CsRbKScH6 (F-43m) / MACE-MPA-0 (machine-learned potential) (remark: doubtful: the cell and its end members may not have kept one structure) / energy of mixing ΔE_mix (reference states: Rb2KScH6 and Cs2KScH6, both in space group Fm-3m): 0.251 meV/atom